compound, case, functional, remark, soft-mode frequency along a [cm-1], soft-mode frequency along b [cm-1], soft-mode frequency along c [cm-1], soft-mode share of the ionic permittivity along a, soft-mode share of the ionic permittivity along b, soft-mode share of the ionic permittivity along c
BaTiO3–BaSnO3 perovskite superlattice with (001) orientation, "3 and 1 cation planes in turn, stress-free, space group Amm2, pseudocubic axes a ≤ b", r2SCAN+rVV10, "this method missed its lab check; the cell is polar, so this may be a frozen ferroelectric's response", 172, 172, 159, 0.13, 0.13, 0.18
perovskite BaZrO3 with 2 Y substituting for Ba and 1 Ba vacancy per 8 formula units, "lowest-energy arrangement found, fully relaxed cell, space group Pmm2, pseudocubic a ≤ b ≤ c", r2SCAN+rVV10, "this method missed its lab check; the cell is polar, so this may be a frozen ferroelectric's response", 232, 237, 204, 0.24, 0.29, 0.26
anatase TiO2 supercell of 16 formula units with 1 La substituting for Ti and 1 Cl for O, "relaxed to zero stress, lowest-energy configuration sampled, SG P1, axes as in ideal anatase, a ≤ b", PBEsol, "the same calculation in r2SCAN+rVV10 missed its lab check; the cell is polar, so this may be a frozen ferroelectric's response", 249, 60, 266, 0.10, 0.11, 0.10
V-doped anatase TiO2 (4 V on Ti sites and 1 Ti vacancy per 16 formula units), "relaxed to zero stress, lowest-energy configuration sampled, SG C2, axes as in ideal anatase, a ≤ b", PBEsol, "the same calculation in r2SCAN+rVV10 missed its lab check; the cell is polar, so this may be a frozen ferroelectric's response", 39, 39, 39, 0.33, 0.33, 0.21
"perovskite-type BaTiO3 in which 1 Ba are replaced by Bi and 1 Ba by K, per 8 formula units", "most stable configuration found, fully relaxed, P4mm symmetry, pseudocubic a ≤ b ≤ c", LDA, "the same calculation in r2SCAN+rVV10 missed its lab check; functionals give different space groups; the cell is polar, so this may be a frozen ferroelectric's response", 53, 53, 180, 0.61, 0.61, 0.24
"TiO2 in the rutile structure with Ti partially replaced by Zn and Ta (1 and 2, respectively, in 16 formula units)", "lowest-energy config. found, stress = 0, SG Cm, ideal rutile axes, a ≤ b", LDA, "the same calculation in r2SCAN+rVV10 missed its lab check; the rutile cell can't hold a distortion that may lower it; functionals disagree on how polar it is; the cell is polar, so this may be a frozen ferroelectric's response; undoped rutile TiO2 comes out much too soft", 60, 60, 45, 0.13, 0.13, 0.71
Ca4Ti3O10 member of the Ruddlesden-Popper homologous series, "(001) film at +2% biaxial strain, space group Pc, the ideal Ruddlesden-Popper cell's axes a ≤ b", r2SCAN+rVV10, "this method missed its lab check; the Ruddlesden-Popper cell can't hold tilts that may lower it; the cell is polar, so this may be a frozen ferroelectric's response; r2SCAN+rVV10 missed a lab check of how strain shifts anatase's soft mode", 131, 131, 346, 0.16, 0.16, 0.23
perovskite CaTiO3 with 1 Sc and 1 Ta both substituting for Ti per 8 formula units, "lowest-energy configuration found, zero stress, space group P1, pseudocubic axes with a ≤ b ≤ c", PBEsol, "the same calculation in r2SCAN+rVV10 missed its lab check; functionals disagree on how polar it is; the cell is polar, so this may be a frozen ferroelectric's response", 81, 82, 81, 0.21, 0.11, 0.26